Simulation summary

SnGeIn₄Se₈ [#160] / r2SCAN meta-GGA / volume: 28 Å³/atom
ScMgNaI₆ [#149] / SevenNet-l3i5+D3(BJ) (machine-learned potential) / volume: 36 Å³/atom
Fe₅ZrB₂ [#71], spins ferromagnetic / r2SCAN meta-GGA / volume: 11 Å³/atom
NbB₂ [#194], on the lattice of WB2 / LDA (VWN) / density of states within about 0.4 eV of the Fermi level: 0.126 states/eV per atom